DFT results

Sc3BrCl2I6 [Cm]
functional: vdW-DF3-opt2
E_form: -1.6 eV atom⁻¹

ZnCd2Mg2S5 [Imm2]
functional: HLE17
average electron effective mass: 0.27 m0